Within rev-vdW-DF2//r2SCAN+rVV10, the removal of one surface atom as SiCl4(g) on H-terminated Si(100)-(2×1), one H per dimer atom, after substituting Cl for 6.8 H per nm² (surface area of 1.18 nm² per cell) (remark: not checked against measurements; an upper bound) is found to have an E$_{rem}$, lowest value among the sites found, any ligands sourced from the surface of 5.40 eV.